Computed values

crystal; symmetry; case; functional; remark; result
polar orthorhombic Hf0.5Zr0.5O2 with Ti substituting for 6.25% of the cations; -; film orientation (001), biaxial strain +1%, alloy model: one Hf15Zr15Ti2O64 SQS, domain state: single, tensor axes: 1 = long axis, 3 = P direction from the fluorite reference; DFT-r2SCAN; not checked against measurements; d33,f (clamped film, out-of-plane) -5.36 pm/V
the reaction AlHBr2* → AlHBr* + Br* on Al-terminated Al3Ti(110); -; -; harmonic transition-state theory on RPBE//rev-vdW-DF2; -; "decadic logarithm of the forward rate coefficient in s⁻¹ at 200 °C 10.0; decadic logarithm of the forward rate coefficient in s⁻¹ at 300 °C 10.4; decadic logarithm of the forward rate coefficient in s⁻¹ at 400 °C 10.8; common logarithm of the rate constant of the back reaction in s⁻¹ per site, at 300 °C and unit coverages 11.8; log10 of the reactive sticking coefficient at 300 °C 0.0"
cubic AlNi; Pm-3m; freestanding 0.61-nm-thick (110)-oriented thin film, slab of 3 atomic layers, ordered O adlayer (8.6 atoms/nm²) on the top surface; PBEsol on rescaled r²SCAN geometries; -; Fermi-level DOS normalized per conductor atom 0.464 states/(eV atom)
hydroxylated (-111) surface of monoclinic HfO2 with 2.3 terminal OH/nm² and 2.3 bridging OH/nm²; -; "band of the skeletal bend at CH bonded to two C (mixed with the skeletal bend at C bonded to two C and N; the 2nd highest in wavenumber of 3 such; 2 modes per cell) at the reacting site after the step OH* + aniline → NHPh* + H2O, 1.3 nm² per periodic cell"; r²SCAN+rVV10; "such values missed their lab check in r2SCAN+rVV10; the product may have lower forms"; "harmonic wavenumber of the lowest mode in the band 597 cm-1; harmonic wave number of the uppermost mode in the band 631 cm-1"